{"compound": "GeSSe", "system": "2D sheet, biaxial strain ε∥ = -1%", "method": "r2SCAN meta-GGA", "remark": "doubtful", "E_vac − E_CBM [eV]": 5.75}